Computed values

When Zn(CH3)2 + SiCl2 → Zn(SiCl2CH3)(CH3) (insertion, gas phase) is calculated with ωB97X-D3(BJ), the bond length r(Zn–C) (reactant 1, reacting bond) is 1.94 Å, the MBO(Zn–C) for the reacting bond in the first reactant is 1.01 and the Hirshfeld partial charge on the Zn atom of the first reactant is 0.48 e.